DFT results

Compound, Case, Functional, Remark, "Hf 4f7/2 BE (vs. E_vac of the adsorbate-free surface, one-point calibration to experiment) [eV]"
"fluorinated monoclinic HfO2(-111), with 18.3 F per nm²", "surface Hf atom (bonded to 3 O, 4 F and H; 2.2 Å below the adsorbate-free surface's top heavy atom) beside intact adsorbed SiH3(NiPr2), coverage 0.76 per nm²", HSE06 ΔSCF on r2SCAN+rVV10 geometries, "its lab check passed, but had no case like this; the surface is metastable, as it has a lower form; its calibration, in a metal, may not carry over; a bond of the surface opens; less sure, as electrons probably drifted into a level that the hole pulls down; less sure for a transition metal in a compound", 24.56